DFT results

Within HSE06 on r²SCAN geometries, a periodically ordered alloy containing 1 Sb_Si per 16 Si lattice sites in Si (Fd-3m) (neutral Si15Sb cell of symmetry F-43m, in shear on (111) along [11-2], other stresses relaxed) (remark: on a coarse k-mesh that may miss the band edges) is found to have a band gap (from the highest filled to the lowest empty level, so zero if the guest adds carriers, at r2SCAN's highest stress) of 0.00 eV.
Within HSE06 on r²SCAN geometries, a periodically ordered alloy containing 1 Sc_Al per 8 Al lattice sites in AlN (P6₃mc) (wurtzite structure, neutral Al7ScN8 cell of symmetry P3m1, in tension along [0001], other stresses relaxed) (remark: on a coarse k-mesh that may miss the band edges) is found to have a band gap (from the highest filled to the lowest empty level, so zero if the guest adds carriers, at r2SCAN's highest stress) of 3.91 eV.